Calculated properties

InAu3 (I4/mmm)
functional: PET-OMat-S (machine-learned potential)
formation energy: -0.13 eV/atom